## trigonal Cd3Cu2MgO6 [P3m1]
WC results
formation enthalpy: -1.2 eV/atom